{"compound": "initially unpassivated NiAl(110) with oxygen adsorbed to an areal density of 17.3 atoms/nm²", "system": "surface area of 0.92 nm² per cell", "method": "r2SCAN+rVV10", "remark": "a rebuilt layer, which a real surface needn't reach; r2SCAN+rVV10's magnetism here may be an artefact", "mean Bader charge (added O bonded to 2 Al) [e]": -1.68, "mean O-Al bond length (added O bonded to 2 Al) [Å]": 1.653}
{"compound": "OH-terminated a-InGaZnO4 (rearranged) after substitution of Cl for 1.7 OH per nm²", "system": "surface area of 1.16 nm² per cell", "method": "r2SCAN+rVV10", "remark": "one patch of a glass that a learned potential made", "mean Bader charge (added Cl bonded to 1 Ga) [e]": -0.62, "mean Cl-Ga bond length (added Cl bonded to 1 Ga) [Å]": 2.158}